Computed values

LDA run on ReNCl4 (I4), at 4 GPa (remark: without LO-TO splitting) finished: top optical phonon = 980 cm-1